First-principles data

Formula & Symmetry & System & measured & Theory & Theoretical band gap [eV] \\
\hline
ordered Hf$_{0.5}$Ti$_{0.5}$O$_{2}$ & P-4m2, #115 & on the lattice of HfZrO4 & Hf0.5Ti0.5O2 (orthorhombic, Pbcn): optical gap 3.42 eV (nanostructure, nanocrystalline sputtered film, allowed indirect transition, optical transmission) & GW (G₀W₀@PBE) & 3.40 \\
perovskite RbMnF3 & Pm-3m & +2% biaxial strain in the (001) plane, other dimensions held & - & AM05 & 2.95 \\
SnZn$_{3}$O$_{4}$ & P3m1, #156 & at 2 GPa & - & GGA-PBEsol & 0.00 \\
ordered W$_{0.25}$Mo$_{0.75}$S$_{2}$ & Pmm2, #25 & +0.75% biaxial strain in the (010) plane & - & DFT-LDA & 0.76 \\
GeSc2Se2Te2 & P1 & - & - & r²SCAN0 & 1.21 \\
ordered ZnS$_{0.6}$Te$_{0.4}$ & C2, #5 & - & - & r²SCAN & 2.13 \\
NbWAl10 & P312 & - & - & vdW-DF-cx & 0.00 \\
BiSbS$_{3}$ & - & free-standing 2D crystal & - & PBE0@PBE & 2.00 \\
AlBN$_{2}$ & Cm, #8 & -1% biaxial strain in the (001) plane & - & GGA-PBE & 2.11 \\
ordered Hf$_{0.5}$Zr$_{0.5}$O$_{2}$ & Pc, #7 & +2.25% uniaxial strain along [001] & - & r²SCAN & 4.37 \\
CoNiBr$_{4}$ & - & free-standing 2D crystal & - & GGA-PBE & 0.00 \\
ZrSi2O6 & C222 & +3.6% biaxial strain in the (001) plane & - & PBE0@PBE & 7.43 \\